- cubic perovskite BaMoO3 in Pm-3m: r²SCAN volume 13 Å³ per atom
- RuZrMo4N6 in P3m1: GGA-PBE density of states within about 0.4 eV of the Fermi level 0.550 states/eV per atom